DFT results

| Compound | Symmetry | Theory | Result |
|---|---|---|---|
| Na₃H₂At | I4/mmm, No. 139 | DFT (r2SCAN) | m_h* (ab plane) 2.9 m₀; effective hole mass along the crystallographic c axis 0.52 m₀ |
| Ba3CrTi2O9 | C2/m | r2SCAN+U | effective hole mass 2° away from the [101̄] direction 3.3 m₀; hole eff. mass (b direction) 6.0 m₀; effective hole mass 17° away from the [101] direction 7.7 m₀ |
| CuZnCl₃ | C2/m, No. 12 | r2SCAN+rVV10 | hole eff. mass (b direction) 1.6 m₀; effective hole mass m_h along the reciprocal axis a* 35 m₀ |
| BeS | P6₃mc, No. 186 | DFT (r2SCAN) | m_h* (ab plane) 1.1 m₀; effective hole mass along the crystallographic c axis 1.5 m₀ |
| CsCuHgS₂ | P2/c, No. 13 | r2SCAN+rVV10 | hole eff. mass (b direction) 1.1 m₀; [101] hole mass 1.2 m₀; effective hole mass 13° away from the [101̄] direction 2.3 m₀ |
| alphaII-VO(PO₄) | - | r2SCAN+rVV10 | m_h* (ab plane) 1.7 m₀; effective hole mass along the crystallographic c axis 5.1 m₀ |
| NaAlAsH | P6₃mc, No. 186 | DFT (r2SCAN) | m_h* (ab plane) 0.55 m₀; effective hole mass along the crystallographic c axis 3.9 m₀ |
| C32H32N2 | P-1 | r2SCAN+rVV10 | effective hole mass along a direction 9 degrees from the crystallographic b axis 2.9 m₀; effective hole mass along a direction tilted 9° from the normal to the a–b plane 17 m₀ |
| KAgB2Cl8 | R-3 | DFT (r2SCAN) | m_h* (ab plane) 2.9 m₀; effective hole mass along the crystallographic c axis 47 m₀ |
| ZrSb(PO4)3 | R3c | DFT (r2SCAN) | m_h* (ab plane) 8.8 m₀; effective hole mass along the crystallographic c axis 5.2 m₀ |
| Hf15SiO32 | P1 | DFT (r2SCAN) | effective hole mass 10° away from the [110] direction 3.5 m₀; effective hole mass 11° away from the [11̄0] direction 4.1 m₀; effective hole mass along a direction tilted 2° from the normal to the a–b plane 28 m₀ |
| NaSr₄Sb₃O₁₂ | P2₁/c, No. 14 | DFT (r2SCAN) | effective hole mass along a direction tilted 11° from the normal to the a–b plane 2.6 m₀; hole eff. mass (b direction) 3.1 m₀; hole eff. mass (11° from a) 5.3 m₀ |
| C12H22N2O2S2 | P-1 | r2SCAN+rVV10 | effective hole mass 13° away from the [101] direction 3.9 m₀; effective hole mass 19° away from the [11̄0] direction 14 m₀; effective hole mass 29° away from the [111̄] direction 25 m₀ |
| CuAuSeS3 | P21/m | DFT (r2SCAN) | effective hole mass 6° away from the [101̄] direction 0.60 m₀; hole eff. mass (b direction) 0.94 m₀; effective hole mass 24° away from the [101] direction 1.1 m₀ |
| C₃H₇N₉O | P2₁/c, No. 14 | r2SCAN+rVV10 | hole eff. mass (3° from c) 4.3 m₀; hole eff. mass (b direction) 12 m₀; hole effective mass at 3 degrees from the direction perpendicular to the bc plane 30 m₀ |
| C₁₂H₁₁NO₇ | P1̄, No. 2 | r2SCAN+rVV10 | effective hole mass along a direction 3 degrees from the crystallographic b axis 2.7 m₀; hole effective mass at 14 degrees from the direction perpendicular to the bc plane 15 m₀ |
| Sr₄HfO₆ | R3̄c, No. 167 | DFT (r2SCAN) | m_h* (ab plane) 5.3 m₀; effective hole mass along the crystallographic c axis 5.4 m₀ |
| RbCaYCl₆ | P3̄1c, No. 163 | r2SCAN+rVV10 | m_h* (ab plane) 13 m₀; effective hole mass along the crystallographic c axis 4.3 m₀ |
| Li₂BiPuS₄ | P2/m, No. 10 | DFT (r2SCAN) | hole eff. mass (14° from c) 18 m₀; hole eff. mass (b direction) 45 m₀; hole effective mass at 14 degrees from the direction perpendicular to the bc plane 50 m₀ |
| Rb2YAcSe4 | P2/m | r2SCAN+rVV10 | hole eff. mass (5° from a) 0.57 m₀; hole eff. mass (b direction) 0.92 m₀; effective hole mass along a direction tilted 5° from the normal to the a–b plane 3.2 m₀ |
| Nd₂MgFeO₆ | P2₁/c, No. 14 | r2SCAN+U | hole eff. mass (b direction) 12 m₀; hole eff. mass (3° from a) 15 m₀; effective hole mass along a direction tilted 3° from the normal to the a–b plane 40 m₀ |
| Ca₂NpO₄ | Pbam, No. 55 | DFT (r2SCAN) | m*_h,a 10 m₀; effective hole mass along the crystallographic c axis 24 m₀ |
| SrSbS₂F | P4/nmm, No. 129 | r2SCAN+rVV10 | m_h* (ab plane) 0.053 m₀; effective hole mass along the crystallographic c axis 3.4 m₀ |
| Sr₂GaRhO₅ | Cmc2₁, No. 36 | DFT (r2SCAN) | m*_h,a 2.7 m₀; effective hole mass along the crystallographic c axis 9.1 m₀; hole eff. mass (b direction) 18 m₀ |